Calculated properties

| formula | symmetry | case | theory | remark | E<sub>vac</sub> − E<sub>CBM</sub> [eV] |
|---|---|---|---|---|---|
| KLiCrO<sub>4</sub>(1 0 0) slab | I-4 | 13.8 Å thick film | r2SCAN+rVV10 | - | 3.6 |
| wurtzite MnTe(11-20) slab | P6<sub>3</sub>mc | 4.4 Å thick film | HSE06 | not the ground state; doubtful: this k-mesh is coarse for a metal | 3.0 |
| La<sub>2</sub>NSeF(1 1 0) slab | C2/m | 3.8 Å thick film | HISS | doubtful: the cells may differ in a second way, such as a distortion that only some of them made, so their differences needn't come from the stated change | 1.6 |
| Hf<sub>3</sub>S<sub>2</sub>SeTe<sub>3</sub> | R3 | isolated sheet, 1-layer slab | HSEsol | doubtful | 4.6 |